{"formula": "ScNbB4", "sg": "#191", "case": "wavelength: 633, thickness: 10", "xc": "r²SCAN", "lowest plasma energy E_p over electric-field directions [eV]": 3.63, "middle principal plasma frequency normalised by the highest": 1, "R at 633 nm [%]": 55, "plasmonic figure of merit −ε′/ε″ at 633 nm": 0.00, "CIELAB lightness": 78, "CIE a*": 0.00}
{"formula": "RbNaSO3", "sg": "#164", "xc": "r²SCAN+rVV10", "heat of formation [eV/atom]": -1.87}
{"formula": "PbCl2", "sg": "#225", "xc": "PBEsol, harmonic", "lowest non-acoustic phonon frequency at Γ using the PBEsol functional (negative values denote imaginary modes) [1/cm]": 78, "GGA-PBEsol frequency of the top Gamma-point phonon excluding the LO shift [1/cm]": 177, "minimum phonon wavenumber over wave vectors that double the unit cell (DFT-PBEsol, negative when imaginary) [1/cm]": 33, "largest imaginary phonon frequency from PBEsol (shown as negative, 0 if none) [1/cm]": 0, "ω_max (PBEsol phonons) [1/cm]": 207, "mean vibrational frequency calculated with the PBEsol functional [1/cm]": 107}
{"formula": "ScTaO3F2", "sg": "#32", "xc": "G0W0 from r²SCAN", "theoretical difference between the direct and fundamental G0W0 band gaps without excitonic effects [eV]": 0.77}
{"formula": "Li2MgSiPo4", "sg": "#82", "xc": "r²SCAN", "net spin moment [μB per atom]": 0.00}
{"formula": "Cu2Nb8O21", "sg": "C2/m", "xc": "r²SCAN+rVV10", "net spin moment [μB per atom]": 0.00}
{"formula": "CsCu2S2", "sg": "I4/mmm", "xc": "r²SCAN+rVV10", "volume [Å^3/atom]": 21.0}
{"formula": "V4WRu3", "sg": "#229", "xc": "r²SCAN+rVV10", "heat of formation [eV/atom]": -0.28}